When the (11-20) surface plane of Y₄SeS₂ [#166] (film 3.8 angstroms in thickness) is calculated with r2SCAN meta-GGA, the density of states N(E) averaged over approximately EF ± 0.2 eV is 0.873 states/eV per atom. When a neutral Si vacancy (next to 2 Ge, 2 Mo, 6 Ru and 4 Si) in Mo2Ru3Si3Ge2 [P2/m] (30-atom cell) is calculated with DFT-LDA, the density of states N(E) averaged over approximately EF ± 0.4 eV is 0.539 states/eV per atom. We ran r2SCAN meta-GGA on Ga_Al in A15 AlNb₃ [#223] (25% Ga-doped) and found that its lattice constant a is 5.178 angstrom and its change in cell volume per atom is -0.365 %. We ran r2SCAN meta-GGA on a sheet of PtSeTe [P-3m1] (2 layers) (remark: doubtful) and found that its workfunction is 5.18 eV. We ran DFT-LDA on the (001) surface plane of CoZrSi [#62] (film 14.1 angstroms in thickness) and found that its density of states N(E) averaged over approximately EF ± 0.2 eV is 0.844 states/eV per atom. We ran DFT-LDA on cubic TaKO₃ and found that its bulk modulus is 224 GPa. In experiments on it, the bulk modulus is 230 GPa. When the (10-10) surface plane of TlHf₂C MAX phase (film 14.3 angstroms in thickness) is calculated with r2SCAN+SOC (remark: doubtful: it includes the strain energy of another functional's geometry), the surface energy σ is 2.44 J/m². We ran r2SCAN+rVV10 on a freestanding sheet of ordered GeS₀.₂₅Se₀.₇₅ [#11] (1L) (remark: doubtful: it relaxed to a cell whose proportions differ from the given one's by over 8%) and found that its electron band mass is 0.29 mₑ.